Simulation summary

According to AM05, Ag3 Co1 Sc4 [P4/mmm, tetragonal] has a theoretical electronic band gap of 0.00 eV.
At the HSE06+D3(BJ) level, C4H16Cl4FeN2 [P2_1/c, monoclinic] (at a pressure of 1.5 GPa) shows a net magnetic moment μ of 0.15 Bohr magnetons per atom.
At the MGGAC level, Fe4 Mn1 Ni1 Pd2 [P4/mmm, tetragonal] (+2.4% axial strain along [100] at fixed cross-section) shows a N(E) within ~0.2 eV of EF of 0.666 states/eV per atom, a degree of spin polarisation around EF of -61.55 % and a largest local magnetic moment (spin contribution) of 3.675 Bohr magnetons.
At the PBEsol+DMFT level, Mn2Pt3Pd3 [P1] shows a largest screened d-shell local moment in the paramagnetic phase of 3.838 Bohr magnetons and a largest unscreened (instantaneous) d-shell local moment of 3.951 Bohr magnetons.
At the rev-vdW-DF2 level, Bi3 O2 S3 [I4/mmm, tetragonal] (at a pressure of 1 GPa) (remark: doubtful: the gap is so narrow that the bands may be inverted) shows a conduction-band effective mass of 0.22 m₀.
At the MACE-MPA-0 (machine-learned potential) level, Ge1 Hf1 O8 Si2 [P3, trigonal] shows a mean atomic volume of 18.8 A^3/atom.
At the DFT-r2SCAN level, H7 K1 Mn2 [Cmmm, orthorhombic] (remark: doubtful) shows a largest local magnetic moment (spin contribution) of 3.164 Bohr magnetons.
According to MACE-MPA-0 (machine-learned potential), Hg1 Mg2 Se4 Sn1 [Pmm2, orthorhombic] has a mean atomic volume of 23.8 A^3/atom.
At the DFT (LDA) level, rock salt cobalt monoxide (under biaxial strain of +1.6% in the (110) plane) (remark: not the ground state) shows a net magnetic moment μ of 1.25 Bohr magnetons per atom.
According to DFT-PBEsol, NiTe2 [Pa-3] (on the lattice of PdTe2) has a G_VRH of 24.07 GPa, a VRH Young's modulus of 61.53 GPa, a stiffness matrix element C11 of 77.49 GPa, a stiffness matrix element C12 of 30.55 GPa, a stiffness matrix element C44 of 24.48 GPa and a Poisson's ratio (Hill) of 0.278.
According to DFT-r2SCAN, Ni1 Ru5 W2 [Amm2, orthorhombic] (under biaxial strain of +1% in the (001) plane) has a mean atomic volume of 13.8 A^3/atom.
At the DFT-r2SCAN level, ordered YHf0.5Zr0.5Rh6 [I4/mmm, tetragonal] shows a N(E) within ~0.4 eV of EF of 0.853 states/eV per atom.
At the DFT-PBEsol level, TaMnGe [P-62m] shows a lattice parameter along the a axis of 6.417 Å, a cell parameter along the c axis of 3.531 Å, a ρ of 12.21 g/cm³ and a mean distance to the closest neighbouring atom of 2.475 Å.
According to HSEsol, In1 Te2 [P-3m1, trigonal] (biaxially strained by +1% in the (10-10) plane, cell otherwise fixed) has a theoretical electronic band gap of 0.00 eV.
According to DFT (LDA), Mg2Ge3 [C2/m] has an enthalpy of formation of -0.03 eV atom⁻¹.
At the MS2 level, C1 Ga2 S1 [I-42d, tetragonal] shows a conduction-band effective mass of 0.35 m₀.